Calculated properties

## diamond(111), with one H on each top C atom, after replacing 1.1 H per nm² by F, reaction H(surface) + 1/2 F2(g) → F(surface) + 1/2 H2(g), 0.88 nm² cell
rev-vdW-DF2//r2SCAN+rVV10 results
remark: r2SCAN+rVV10 missed its lab check on metals
average reaction energy from zero to this coverage: -2.09 eV

## initially clean GaAs(110) with 2.2 adsorbed HBr molecules per nm², reaction HBr(g) → HBr(surface, split or whole), 1.35 nm² slab cell
r2SCAN+rVV10 results
remark: this method missed its lab check on metals
average reaction energy from zero to this coverage: -1.58 eV
mean energy of reaction for raising the coverage from 0.7 per nm² to this value: -1.63 eV

## initially bare bixbyite In2O3(111), after adsorbing 6.8 HCl per nm², reaction HCl(g) → HCl(surface, split or whole), 1.78 nm² cell
r2SCAN+rVV10 results
remark: not checked against measurements; a rebuilt layer, which a real surface needn't reach
average reaction energy from zero to this coverage: -1.66 eV
mean energy of reaction for raising the coverage from 5.1 per nm² to this value: -1.09 eV

## S/Rh(111) with 8.0 S atoms nm⁻² adsorbed on the originally clean surface, reaction S(g) → S(surface), 0.75 nm² slab cell
RPBE//r2SCAN+rVV10 results
remark: r2SCAN+rVV10 missed its lab check; r2SCAN+rVV10's magnetism here may be an artefact
average reaction energy from zero to this coverage: -4.27 eV

## initially bare Si(100), with buckled dimers (p(2×2)), after adsorbing 13.5 I per nm², reaction I(g) → I(surface), 1.18 nm² cell
RPBE//r2SCAN+rVV10 results
remark: r2SCAN+rVV10 missed its lab check on metals; a rebuilt layer, which a real surface needn't reach
average reaction energy from zero to this coverage: -1.48 eV

## initially bare NiSi(010), in the setting Pnma, whose b is the shortest axis, after adsorbing 7.1 O per nm², reaction 1/2 O2(g) → O(surface), 1.13 nm² cell
r2SCAN+rVV10 results
remark: not checked against measurements; a rebuilt layer, which a real surface needn't reach; the starting surface has a lower form
average reaction energy from zero to this coverage: -4.04 eV
mean energy of reaction for raising the coverage from 3.5 per nm² to this value: -4.20 eV

## initially unpassivated GaN(10-10) with hydrogen adsorbed to an areal density of 12.2 atoms/nm², reaction H(g) → H(surface), 0.99 nm² slab cell
RPBE//r2SCAN+rVV10 results
remark: not checked against measurements
average reaction energy from zero to this coverage: -3.05 eV

## Cl-for-H exchanged 4H-SiC(0001) (6.1 per nm²) starting from one H on every top Si, reaction H(surface) + 1/2 Cl2(g) → Cl(surface) + 1/2 H2(g), 0.98 nm² slab cell
HSE06//r2SCAN+rVV10 results
remark: r2SCAN+rVV10 missed its lab check on metals; on the hexagonally stacked one of this polytype's two terraces
average reaction energy from zero to this coverage: -1.57 eV

## S/Nb(110) with 3.3 S atoms nm⁻² adsorbed on the originally clean surface, reaction 1/2 S2(g) → S(surface), 0.92 nm² slab cell
RPBE//r2SCAN+rVV10 results
remark: r2SCAN+rVV10 missed its lab check
average reaction energy from zero to this coverage: -3.70 eV
mean energy of reaction for raising the coverage from 1.1 per nm² to this value: -3.70 eV

## SrO-terminated tetragonal SrTiO3 (001), originally clean, after adsorbing 0.8 HF per square nanometre, reaction HF(g) → HF(surface, split or whole), 1.21 nm² slab cell
HSE06//r2SCAN+rVV10 results
remark: not checked against measurements
average reaction energy from zero to this coverage: -2.16 eV

## rearranged configuration of clean monoclinic ZrO2(001) after F-for-O substitution (11.2 O nm⁻², 2 F per O), reaction O(surface) + 2 HF(g) → 2 F(surface) + H2O(g), 1.07 nm² slab cell
rev-vdW-DF2//r2SCAN+rVV10 results
remark: not checked against measurements; a rebuilt layer, which a real surface needn't reach
average reaction energy from zero to this coverage: -1.72 eV
mean energy of reaction for raising the coverage from 8.4 per nm² to this value: -1.32 eV

## previously adsorbate-free (110) face of rutile-structure SnO2 in which 2 fluorine atoms take the place of each of 3.1 oxygen atoms per nm², reaction O(surface) + F2(g) → 2 F(surface) + 1/2 O2(g), 1.29 nm² slab cell
HSE06//r2SCAN+rVV10 results
remark: not checked against measurements; sensitive to the slab's thickness
average reaction energy from zero to this coverage: -4.94 eV

## initially bare α-Al2O3(0001), after replacing 2.9 O per nm² by 2 Cl each, reaction O(surface) + Cl2(g) → 2 Cl(surface) + 1/2 O2(g), 1.37 nm² cell
rev-vdW-DF2//r2SCAN+rVV10 results
remark: not checked against measurements; a rebuilt layer, which a real surface needn't reach
average reaction energy from zero to this coverage: -0.93 eV

## Ge(100) 2×1 with both atoms of every dimer bearing one H, and Br in place of 0.8 H per nm², reaction H(surface) + HBr(g) → Br(surface) + H2(g), 1.28 nm² slab cell
rev-vdW-DF2//r2SCAN+rVV10 results
remark: r2SCAN+rVV10 missed its lab check on metals
average reaction energy from zero to this coverage: -0.92 eV

## initially bare Si-Co-Si-trilayer-terminated CoSi2(111) after adsorption of 24.6 O per nm², reaction H2O(g) → O(surface) + H2(g), 1.10 nm² slab cell
r2SCAN+rVV10 results
remark: not checked against measurements; a rebuilt layer, which a real surface needn't reach; the slab may be too thin
average reaction energy from zero to this coverage: -1.71 eV

## I/Ru(0001) with 4.0 I atoms nm⁻² adsorbed on the originally clean surface, reaction I(g) → I(surface), 0.76 nm² slab cell
r2SCAN+rVV10 results
remark: this method missed its lab check
average reaction energy from zero to this coverage: -3.83 eV

## initially bare monoclinic WO3(001), after replacing 2.8 O per nm² by S, reaction O(surface) + H2S(g) → S(surface) + H2O(g), 1.08 nm² cell
r2SCAN+rVV10 results
remark: not checked against measurements
average reaction energy from zero to this coverage: 0.12 eV
mean energy of reaction for raising the coverage from 1.8 per nm² to this value: 0.12 eV

## TiO2 (anatase) (001) surface, clean before treatment, with O loss of 5.5 atoms/nm² compensated by 2 F per lost O, reaction O(surface) + F2(g) → 2 F(surface) + 1/2 O2(g), 1.28 nm² slab cell
rev-vdW-DF2//r2SCAN+rVV10 results
remark: not checked against measurements; the starting surface has a lower form
average reaction energy from zero to this coverage: -4.79 eV

## Cu2O(111), initially unterminated, after 4.8 O/nm² were exchanged for 2 Cl each, reaction O(surface) + Cl2(g) → 2 Cl(surface) + 1/2 O2(g), 1.24 nm² slab cell
HSE06//r2SCAN+rVV10 results
remark: not checked against measurements; a rebuilt layer, which a real surface needn't reach
average reaction energy from zero to this coverage: -1.67 eV

## O/Ta(110) with 6.5 O atoms nm⁻² adsorbed on the originally clean surface, reaction H2O(g) → O(surface) + H2(g), 0.92 nm² slab cell
RPBE//r2SCAN+rVV10 results
remark: r2SCAN+rVV10 missed its lab check
average reaction energy from zero to this coverage: -2.17 eV

## initially bare α-quartz SiO2(0001), closed by siloxane bridges, after replacing 2.8 O per nm² by S, reaction O(surface) + H2S(g) → S(surface) + H2O(g), 1.44 nm² slab cell
RPBE//r2SCAN+rVV10 results
remark: not checked against measurements
average reaction energy from zero to this coverage: 1.14 eV
mean energy of reaction for raising the coverage from 1.4 per nm² to this value: 0.65 eV

## hydroxylated monoclinic HfO2 (001) slab, 7.6 bridging OH per nm², 3.8 OH per nm² replaced by Br, reaction OH(surface) + HBr(g) → Br(surface) + H2O(g), 1.05 nm² slab cell
r2SCAN+rVV10 results
remark: not checked against measurements
mean energy of reaction for raising the coverage from 1.9 per nm² to this value: 0.01 eV

## initially unpassivated InP(110) with oxygen adsorbed to an areal density of 16.3 atoms/nm², reaction H2O(g) → O(surface) + H2(g), 1.47 nm² slab cell
rev-vdW-DF2//r2SCAN+rVV10 results
remark: r2SCAN+rVV10 missed its lab check on metals; a rebuilt layer, which a real surface needn't reach
average reaction energy from zero to this coverage: -0.51 eV

## clean hexagonal La2O3(0001) surface after substitution of 1.7 O nm⁻² by 2 Br each, reaction O(surface) + Br2(g) → 2 Br(surface) + 1/2 O2(g), 1.20 nm² slab cell
RPBE//r2SCAN+rVV10 results
remark: not checked against measurements
average reaction energy from zero to this coverage: -0.50 eV

## O/Ag(111) with 13.9 O atoms nm⁻² adsorbed on the originally clean surface, reaction O(g) → O(surface), 0.86 nm² slab cell
r2SCAN+rVV10 results
remark: this method missed its lab check; a rebuilt layer, which a real surface needn't reach
average reaction energy from zero to this coverage: -3.38 eV